Computed values

Li2AgAl3Te6 in No. 157 by PET-OMAD-S (machine-learned potential) => formation energy -0.5 eV per atom
TiNb2 in No. 194 by LDA => formation energy 0.1 eV per atom
Sr2PtAl in R3m by BEEF-vdW => formation energy -0.6 eV per atom
MgMo2Se4 in Fd-3m by HSE06 (remark: not the ground state; doubtful: the cells may be in different spin or electronic states, so their differences needn't come from the stated change) => formation energy -0.7 eV per atom
Na2YBiSe4 in No. 10 by PET-MAD-S 1.6 (machine-learned potential) => formation energy -1.4 eV per atom
NaHI2 in No. 140 by SevenNet-0 (machine-learned potential) => formation energy -0.6 eV per atom
titanium tritelluride in No. 63 by r2SCAN+D3(BJ) => formation energy -0.6 eV per atom
aluminium arsenate in No. 141 by RPA@r2SCAN => formation energy -2.1 eV per atom; vs measured: AlAsO4 (P3121): formation enthalpy -1431.1 kJ/mol, or -2.4721 eV/atom (298.15 K)
BaCoIn3 in Pm-3m by SOGGA => formation energy -0.3 eV per atom
TiV2SnS8 in P2/m by rVV10 => formation energy -0.9 eV per atom
LuFeNO in No. 123 by vdW-DF2 (remark: doubtful: it includes the strain energy of another functional's geometry) => formation energy -1.7 eV per atom
SrCu5 in No. 216 by r2SCAN => formation energy 0.1 eV per atom
Zr2Ti2Pd3PtSi4 in No. 42 by r2SCAN => formation energy -0.8 eV per atom
Bi3Tl3Se2STe3 in Cm by r2SCAN => formation energy -0.4 eV per atom
CoPtAl5 in No. 8 by HSE06 (remark: doubtful: it includes the strain energy of another functional's geometry) => formation energy -0.3 eV per atom
CsSbS2 in No. 166 by PBEsol => formation energy -0.7 eV per atom